tetragonal LiCsI2 [P4/nmm], uniaxial strain ε = -1.5% along [001] by DFT-PBEsol -> volume 39 Å³ per atom
Al2SSe2 [I41md] by r2SCAN+D4 -> hole mass (harmonic mean over directions) 0.533 m_e